First-principles data

## Pt₃Be₂ (P3̄m1)
r²SCAN results
G: 79 GPa
Young's modulus: 211 GPa